At the r²SCAN+rVV10 level, monoclinic CuCdZnTe3 (Cm) shows a formation enthalpy of -0.32 eV atom⁻¹.
At the r²SCAN level, hexagonal Nd3BeAlSe3S4 (P6_3mc) (remark: 4f moments left out) shows a net magnetic moment μ of 0.00 μB/atom.
At the r²SCAN+rVV10 level, LuZrBi2 (P-3m1) shows a net magnetic moment μ of 0.00 μB/atom.
According to r²SCAN, tetragonal W2Si (I4/mcm) has a V/N of 14.4 Å3/atom.